Calculated properties

We ran r2SCAN+rVV10 with HSE06 band edges on ZnS(110) (F-43m)/LaAsTe(001) (Pnma) and found that its valence band offset of ZnS with respect to LaAsTe is -2.07 eV and its conduction band offset of ZnS with respect to LaAsTe is 0.87 eV.
We ran r2SCAN+rVV10 on CaZn2As2(10-11) (P-3m1)/AlInAs2(100) (P-4m2) [zincblende (110)] and found that its work of interfacial separation is 0.47 J/m², its shortest distance across the interface is 2.42 angstrom and its interface dipole potential step ΔV is -0.86 eV.
When the interface of β-Ga2O3 with β-Al0.25Ga1.75O3 grown on β-Al0.75Ga1.25O3(−201) is calculated with a dielectric-dependent hybrid + spin-orbit coupling, the conduction band offset of β-Al0.25Ga1.75O3 with respect to β-Ga2O3 is 0.176 eV, the computed bandgap of β-Ga2O3 is 5.210 eV and the computed bandgap of β-Al0.25Ga1.75O3 is 5.419 eV.
We ran r2SCAN+rVV10 on the interface between Y(0001) and V-terminated VB2(0001) (aluminium diboride type) and found that its interfacial distance is 2.56 angstrom.